[r2SCAN meta-GGA] ordered Sc0.125Al0.875N (space group No. 8), Re_Sc, atomically ordered alloy (remark: this charge state isn't settled): Q_Bader(Re), q = -1 = 0.88 e